Simulation summary

PBE run on ordered YSc0.5In0.5N2 (space group Cm), (010) surface plane, 5.1 Å film finished: WF = 3.85 eV
PBE run on ZnCd2Te3 (space group P3m1), (11-20) surface plane, 6.8 Å film finished: specific surface energy = 0.21 J/m²
SevenNet-0 (machine-learned potential) run on sudburyite (PdSb) (space group P63/mmc), (11-20) surface, 4.1 Å film finished: specific surface energy = 0.52 J/m²
HSE06 run on ordered Sb2S0.5Se2.5, neutral Se vacancy (site 1 of 3) in a sheet, 20-atom cell finished: calculated energy gap between occupied and unoccupied states = 0.072 eV, M_tot per cell = 0.000 μ_B, maximum local spin moment = 0.000 μ_B
MS2 run on Janus PtSSe (space group P3m1) (remark: doubtful: it includes the strain energy of another functional's geometry) finished: ΔEf = -0.31 eV per atom
PET-OMAD-S (machine-learned potential) run on Zn7Ag (space group P-6m2) finished: Hill shear modulus = 38.67 GPa, VRH Young's modulus = 103.1 GPa, maximum zone-centre vibrational frequency of the computational cell = 224.9 1/cm, Poisson's ratio (Hill) = 0.334, longitudinal wave velocity of the polycrystalline aggregate = 4.318 km/s, polycrystalline shear wave velocity = 2.158 km/s
PBEsol run on ordered In0.5Al0.5P0.5Sb0.125As0.375 (space group Cm) finished: mass density = 4.334 g/cm^3, average distance from each atom to its closest neighbor = 2.453 Å, lattice parameter along the a axis = 14.28 Å, unit-cell parameter b = 8.253 Å, lattice parameter c = 8.253 Å, angle β between the conventional lattice vectors a and c = 125.2 deg
HSEsol run on ordered Mg0.5Cd0.5SnO3 (space group R3), vanadium incorporated on the Sn sublattice (site 1 of 2), 1 in 8 (remark: doubtful) finished: calculated largest gap near EF = 2.389 eV
HSE06 run on GeSn2N4 (space group P21/m), (010) surface, 8.3 Å film finished: calculated direct band gap = 1.077 eV
SevenNet-l3i5 (machine-learned potential) run on Ni3Ru (space group Pmmn) finished: ΔEf = 0.06 eV per atom
PBE+D4 run on GaAlNP (space group R3m), (11-20) surface, 8.7 Å film finished: E_vac − E_VBM = 4.66 eV
PBEsol run on InGa2P3 (space group Cm), Zn substituting for Ga (site 1 of 4), 12.5% Zn finished: lattice parameter along the a axis = 14.65 Å, unit-cell parameter b = 3.893 Å, lattice parameter c = 9.463 Å, mean dopant–neighbour distance over the 4 closest atoms = 2.353 Å, relative change in volume per atom = -0.514 %
optB86b-vdW run on SnHfS2Se2 (space group Pm), 2D sheet, 1 layer (remark: doubtful) finished: WF = 5.96 eV
GFN1-xTB (tight binding) run on SiGe (space group Cm) finished: calculated energy gap between occupied and unoccupied states = 0.059 eV
PBE+D3(BJ) run on NbWS4 (space group Cm), sheet, 1 layer finished: WF = 5.84 eV
PBE run on Zr3NbC4 (space group R-3m), (11-20) surface, 6.6 Å film finished: WF = 3.24 eV
PBEsol run on ScAlN2 (space group C2/m), C substituting for N (next to 3 Al and 3 Sc), 1 in 24 finished: substitution energy E_sub = 4.24 eV
PBEsol run on NbTi2Hf2N5 (space group R3m), Sb incorporated on the Nb sublattice, 1 in 4 finished: DOS near EF (about ±0.4 eV) = 0.377 states/eV per atom
AM05 run on Ta5Ge3 (space group Fmmm), neutral Ta vacancy (4-fold site), 32-atom cell finished: DOS near EF (about ±0.4 eV) = 0.384 states/eV per atom
PBE run on Cd6SSe5 (space group Cm), neutral Cd vacancy (site 2 of 6), 24-atom cell, from the pure elements finished: formation energy E_f = 3.43 eV
PBEsol run on PbSiGe2 (space group P3m1), (11-20) surface, 8.3 Å film finished: average distance from each atom to its closest neighbor = 2.469 Å, film thickness (nucleus to nucleus) = 7.029 Å, min. internuclear distance = 2.352 Å
PET-OMat-S+D3(BJ) (machine-learned potential) run on Pt3SnS8 (space group P-3m1) finished: ΔEf = -0.50 eV per atom
r²SCAN run on TaNb2C3 (space group Immm), (010) surface, 8.9 Å film (remark: doubtful: it includes the strain energy of another functional's geometry) finished: specific surface energy = 1.55 J/m²
PBE run on Ru2RbGe2 (space group Fddd), (010) surface plane, 8.0 Å film finished: specific surface energy = 1.13 J/m²
PBE+D3(BJ) run on ordered Hf0.5Ti0.5Te2 (space group P-3m1), neutral interstitial O atom, 24-atom cell finished: DOS near EF (about ±0.4 eV) = 0.375 states/eV per atom
PBEsol run on GaB2As3 (space group P3m1), C incorporated on the B sublattice (site 1 of 2), 1 in 8 finished: calculated energy gap between occupied and unoccupied states = 0.000 eV
SCAN run on rock-salt NaBr (space group Fm-3m), (110) surface, 4.3 Å film finished: calculated band gap Eg = 4.66 eV; vs expt.: bulk NaBr (Fm-3m): band gap 7.4 eV
PBEsol run on Hg2SSe (space group P3m1) (remark: doubtful) finished: ΔEf = -0.22 eV per atom
PBEsol run on Hf2SiGeO8 (space group P-1) finished: mean interatomic distance between hafnium and its 6 nearest neighbouring atoms = 2.063 Å
r²SCAN run on copper zinc silicon selenide (space group I-4), Al incorporated on the Zn sublattice, 1 in 4 finished: substitution energy E_sub = 1.08 eV
PBE run on SnS2, As substituting for S in a sheet, 1 in 24 (remark: doubtful) finished: substitution energy E_sub = 2.07 eV
rev-vdW-DF2 run on RhAsSe3 (space group C2/m) finished: calculated band gap Eg = 0.00 eV